Q: What does r²SCAN+rVV10 with HSE06 band edges give for Pnma BaCu2Se2(101) on Fm-3m SrF2(111)?
A: The E_v(BaCu2Se2) - E_v(SrF2) is 5.98 eV and the E_c(BaCu2Se2) - E_c(SrF2) is -1.40 eV.

Task: estimate the r²SCAN+rVV10 with HSE06 band edges result for Fm-3m MgSe(100) on P42/mnm SnO2(100).
Answer: E_v(MgSe) - E_v(SnO2) 2.91 eV and E_c(MgSe) - E_c(SnO2) 2.59 eV

Task: estimate the r²SCAN+rVV10 with HSE06 band edges result for gadolinium gallium garnet (110) [Ia-3d] with a SrBi2O4(100) [C2/m] overlayer (remark: 4f levels left out).
Answer: E_v(SrBi2O4) - E_v(Gd3Ga5O12) 0.47 eV and E_c(SrBi2O4) - E_c(Gd3Ga5O12) -1.20 eV

Task: estimate the r²SCAN+rVV10 with HSE06 band edges result for molybdenum ditelluride (0001) [P63/mmc] with a lanthanum yttrium oxide (110) [Pnma] overlayer.
Answer: E_v(LaYO3) - E_v(MoTe2) -1.04 eV and E_c(LaYO3) - E_c(MoTe2) 4.11 eV

Q: What does r²SCAN+rVV10 give for aluminum arsenide (111)A [F-43m] with a gallium phosphide (111)B [F-43m] overlayer, coincidence cell 3 (remark: not checked against measurements)?
A: The E_v(GaP) - E_v(AlAs) is 0.04 eV and the E_c(GaP) - E_c(AlAs) is 0.14 eV.

Task: estimate the r²SCAN+rVV10 with HSE06 band edges result for indium antimonide (110) [F-43m] with a cadmium telluride (110) [F-43m] overlayer.
Answer: E_v(CdTe) - E_v(InSb) -0.74 eV
In the lab, the interface of InSb with CdTe shows a valence band offset of 0.87 eV (InSb's edge is the higher).

Q: What does r²SCAN+rVV10 with HSE06 band edges give for Cm ScAl3N4(010) [wurtzite (11-20)] on P63/mmc AgCoO2(0001)?
A: The E_v(ScAl3N4) - E_v(AgCoO2) is -1.56 eV and the E_c(ScAl3N4) - E_c(AgCoO2) is 0.68 eV.

Task: estimate the r²SCAN+rVV10 with HSE06 band edges result for RbLaSe2(10-11) [R-3m] with a lithium orthoniobate (110) [I-43m] overlayer.
Answer: E_v(Li3NbO4) - E_v(RbLaSe2) -2.02 eV and E_c(Li3NbO4) - E_c(RbLaSe2) 0.60 eV

Task: estimate the HSE06 result for copper gallium diselenide (103) [I-42d] with a silver gallium sulfide (103) [I-42d] overlayer, coincidence cell 2 (remark: not checked against measurements).
Answer: E_v(AgGaS2) - E_v(CuGaSe2) -0.81 eV and E_c(AgGaS2) - E_c(CuGaSe2) 0.10 eV

Q: What does r²SCAN+rVV10 with HSE06 band edges give for tungsten disulfide (0001) [P63/mmc] with an AlInN2(010) [Pmc21] [wurtzite (10-10)] overlayer?
A: The E_v(AlInN2) - E_v(WS2) is -0.31 eV and the E_c(AlInN2) - E_c(WS2) is 0.71 eV.

Task: estimate the r²SCAN+rVV10 with HSE06 band edges result for SiGe(110) [F-43m] with an AlGa3N4(010) [Cm] [wurtzite (11-20)] overlayer.
Answer: E_v(AlGa3N4) - E_v(SiGe) -2.10 eV and E_c(AlGa3N4) - E_c(SiGe) 0.63 eV

Task: estimate the r²SCAN+rVV10 with HSE06 band edges result for strontium zirconate (100) [Pm-3m] with a HgCdTe2(001) [P-4m2] [zincblende (100)] overlayer.
Answer: E_v(HgCdTe2) - E_v(SrZrO3) 1.58 eV and E_c(HgCdTe2) - E_c(SrZrO3) -2.84 eV

Task: estimate the r²SCAN+rVV10 with HSE06 band edges result for rubidium manganese fluoride (100) [Pm-3m] with a Sr2In2O5(100) [Ima2] overlayer.
Answer: E_v(Sr2In2O5) - E_v(RbMnF3) 1.89 eV and E_c(Sr2In2O5) - E_c(RbMnF3) -1.30 eV

Q: What does r²SCAN+rVV10 with HSE06 band edges give for bismuth niobate (110) [Pnna] with a boron nitride (0001) [P63/mmc] overlayer?
A: The E_v(BN) - E_v(BiNbO4) is 0.94 eV and the E_c(BN) - E_c(BiNbO4) is 2.32 eV.

Task: estimate the r²SCAN+rVV10 with HSE06 band edges result for MgMoN2(0001) [P63/mmc] with a zinc aluminate (111) [Fd-3m] overlayer.
Answer: E_v(ZnAl2O4) - E_v(MgMoN2) -4.29 eV and E_c(ZnAl2O4) - E_c(MgMoN2) 0.47 eV

Q: What does r²SCAN+rVV10 with HSE06 band edges give for calcium fluoride (110) [Fm-3m] with a platinum dioxide (010) [Pnnm] overlayer?
A: The E_v(PtO2) - E_v(CaF2) is 0.43 eV and the E_c(PtO2) - E_c(CaF2) is -6.95 eV.

Task: estimate the r²SCAN+rVV10 with HSE06 band edges result for zirconium silicate (110) [I41/amd] with a silica(101) [I-42d] overlayer.
Answer: E_v(SiO2) - E_v(ZrSiO4) -0.13 eV and E_c(SiO2) - E_c(ZrSiO4) 1.21 eV

Q: What does r²SCAN+rVV10 with HSE06 band edges give for I-42m Cu2CdSnS4(001) on I4/mmm BaO2(001)?
A: The E_v(Cu2CdSnS4) - E_v(BaO2) is 0.57 eV and the E_c(Cu2CdSnS4) - E_c(BaO2) is -2.21 eV.

Task: estimate the r²SCAN+rVV10 with HSE06 band edges result for magnesium chloride (0001) [P-3m1] with a cadmium cyanamide (11-20) [R-3m] overlayer.
Answer: E_v(CdCN2) - E_v(MgCl2) 3.83 eV and E_c(CdCN2) - E_c(MgCl2) 0.43 eV

Q: What does r²SCAN+rVV10 with HSE06 band edges give for copper(I) bromide (110) [F-43m] with a cadmium silicon arsenide (110) [I-42d] overlayer (remark: this method missed its lab check)?
A: The E_v(CdSiAs2) - E_v(CuBr) is 0.41 eV and the E_c(CdSiAs2) - E_c(CuBr) is -0.33 eV.

Q: What does r²SCAN+rVV10 with HSE06 band edges give for F-43m AlP(110) on Fd-3m MgSc2S4(110)?
A: The E_v(AlP) - E_v(MgSc2S4) is 1.32 eV and the E_c(AlP) - E_c(MgSc2S4) is 0.98 eV.

Task: estimate the r²SCAN+rVV10 with HSE06 band edges result for copper antimony disulfide (001) [Pnma] with a thallium fluoroberyllate (011) [Pnma] overlayer.
Answer: E_v(Tl2BeF4) - E_v(CuSbS2) -1.53 eV and E_c(Tl2BeF4) - E_c(CuSbS2) 1.90 eV

Q: What does r²SCAN+rVV10 with HSE06 band edges give for calcium metaniobate (010) [Pbcn] with a Ca2Ga2O5(010) [Ima2] overlayer?
A: The E_v(Ca2Ga2O5) - E_v(CaNb2O6) is 1.19 eV and the E_c(Ca2Ga2O5) - E_c(CaNb2O6) is -0.09 eV.

Task: estimate the r²SCAN+rVV10 with HSE06 band edges result for Immm CsO(011) on R-3m MgCN2(01-12).
Answer: E_v(CsO) - E_v(MgCN2) 3.24 eV and E_c(CsO) - E_c(MgCN2) 1.44 eV